Task: estimate the rev-vdW-DF2 result for Co(Me-amd) adsorbed on Al/Co-terminated CoAl(110) (Me-amd: N,N'-dimethylacetamidinate).
Answer: Co–N bond distance in the adsorbate 1.93 Å